Simulation summary

(001)-oriented YSi3 surface [I4/mmm]
functional: r²SCAN
work function φ: 2.72 eV

Li3PSe4 [Pmn21]
functional: r2SCAN+rVV10
volume: 22.7 Å3/atom

WO2 [P21/c]
functional: r2SCAN+U with the gap of HSE06, with independent particles
optical constant k of the film at 365 nm: 0.69
real part of the film's complex refractive index at 365 nm: 2.80

Hf3TiTe2 [P4mm], spin-orbit: if heavy
functional: Eliashberg theory (on r2SCAN's linear response, with PBEsol's spin-orbit correction)
Tc (isotropic Migdal–Eliashberg): 0.0 K
anisotropic Migdal–Eliashberg critical temperature Tc (r²SCAN, SOC-corrected where applicable): 0.0 K
electron-phonon coupling parameter λel-ph: 0.32
logarithmic average phonon frequency ω_log in r2SCAN, including any spin-orbit correction: 14.0 meV
r2SCAN electronic specific heat coefficient γ, including any spin-orbit correction: 9.77 mJ/(mol K²)
λep⟨(ħω)²⟩ in r²SCAN, including any correction for spin–orbit coupling: 98 meV²

InGaO3 [R3m], temperature: 300
functional: Boltzmann equation in PET-MAD, on a structure that the potential relaxed and DFT didn't
MLIP-BTE fraction of phonon thermal conductivity arising from intermode tunneling at 300 K: 1.09 %
relative contribution of four-phonon processes to the scattering of heat-carrying modes at 300 K, from the Boltzmann transport equation with a machine-learned potential: 3.0 %
phonon mean-free-path at a normalised accumulated thermal conductivity of 0.5 at 300 K (Peierls–Boltzmann equation, ML interatomic potential): 64.2 nm
κL along a at 300 K (MLIP, BTE): 21.99 W/mK
b-axis lattice thermal conductivity at 300 K (machine-learned interatomic potential, phonon BTE): 21.99 W/mK
MLIP-based BTE lattice thermal conductivity along c at 300 K: 19.92 W/mK

Ag2MgGeTe4 [I-42m], temperature: 900, bands: hse06, doping: 19
functional: Boltzmann transport at a constant relaxation time (r2SCAN's bands fitted to HSE06's, with spin-orbit coupling)
Seebeck coefficient at 900 K and a hole concentration of 10¹⁹ cm⁻³ in the constant relaxation time approximation: 416 μV K⁻¹
hole conductivity effective mass at 900 K and a carrier concentration of 10¹⁹ cm⁻³: 0.68 mₑ
Nv*K* for 10¹⁹ holes/cm³ at T = 900 K: 1.6
p-type PF_max (900 K, τ = 10 fs): 40.6 μW/(cm K²)
doping-optimized p-type power factor along the most favorable axis at 900 K for a 10 fs scattering time: 50.1 μW/(cm K²)
p-type power factor anisotropy at 900 K (best-axis peak over worst-axis value at the same doping): 2.2

(100)-oriented Sr4Ta3VO12 surface [Im-3m]
functional: r²SCAN
work function φ: 2.30 eV

Si2BP [I-42d]
functional: r²SCAN
volume: 15.2 Å3/atom

GeMoO4 [C2/m]
functional: r²SCAN
net magnetic moment μ: 0.00 Bohr magnetons per atom

Sc(OCN)(OH)2 [Cc]
functional: HSE
calculated minimum vertical gap between the valence and conduction bands: 6.44 eV
mass per unit volume: 1.98 g/cm3

MgZn2BeTe4 [I-4]
functional: r²SCAN
ΔHf: -0.64 eV per atom

K2Cu2SeS [P-6m2], start: HSE06
functional: GW (G0W0 from HSE06)
calculated bandgap energy: 1.70 eV